bare bixbyite In2O3(111), Hf atom (in Cl3Hf; bonded to 3 Cl, and to 3 O of the surface) of reacted HfCl4 (split into Cl3Hf (on In and O) and Cl (on In)), coverage 0.56 per nm² by r²SCAN ΔSCF on r²SCAN+rVV10 geometries (remark: not checked against measurements; other products may be lower; less sure for a transition metal in a compound) => Hf 4f7/2 core-level shift with respect to Hf bound to 4 Cl atoms in gaseous HfCl4 -2.10 eV, Hf 4f7/2 CLS in the initial-state approximation, relative to Hf bonded to 4 Cl in an isolated HfCl4 molecule -0.83 eV, core-hole screening part of the Hf 4f7/2 CLS relative to Hf coordinated to 4 Cl in an isolated HfCl4 molecule -1.27 eV
SiO2(101) (α-cristobalite, 4.9 single silanols/nm²), band of the O-H stretch of weakly hydrogen-bonded OH bonded to Si (the higher in wavenumber of 2 such; 2 modes per cell) at the reacting site before the step O-H* + RuCp2 → O-Ru(C5H5)* + CpH, cell area 1.6 nm² by r²SCAN+rVV10 (remark: not checked against measurements) => integrated IR absorption intensity per cell, polarised along the surface normal 8.9 km/mol
Si on Ga's site with added H near the interface of Al2O3 on GaN(0001), at a depth of 6.1 Å in GaN, measured from interface 1 between its Ga face (0001) and Al2O3 by HSE06 (remark: one site in one model; the passivant doesn't stay bonded at the defect; not checked against measurements) => ΔE(passivation) with H2 molecules as the source or sink of atoms, for εF at midgap in GaN (negative values exothermic) 1.13 eV
a regular Si-N bond near the interface of nitrided SiO2 on Si0.75Ge0.25(110) strained to Si, 0.2 Å into the amorphous SiO2 from interface 1, total charge 0, reaction: Si-N + H2 → Si-H + H-N by r²SCAN + harmonic transition-state theory (remark: one path at one site in one model; may include a change elsewhere in the stack; only H's modes are counted; no tunnelling; not checked against measurements) => forward kinetic isotope effect, kH/kD, at 125 °C 2.0, forward kinetic isotope effect, kH/kD, at 400 °C 1.9, reverse H/D kinetic isotope effect at 125 °C 3.5, reverse H/D kinetic isotope effect at 400 °C 2.3